DFT results

[PET-MAD-S 1.6 (machine-learned potential)] tetragonal Sn2Ca2SiP [P4mm]: elastic tensor component C44 = 20.56 GPa, νH = 0.290, longitudinal wave velocity of the polycrystalline aggregate = 4.170 km s⁻¹, speed of sound (shear waves, polycrystal) = 2.267 km s⁻¹, Debye temperature from elastic wave velocities = 252.1 K